DFT results

## rhombohedral BaTiO3 [R3m], Mg-for-Ti substitution
DFT-HSE06 results
remark: the host's gap is unsure
E(-2/0) - E_VBM: 0.90 eV
E_CBM - E(-2/0): 3.26 eV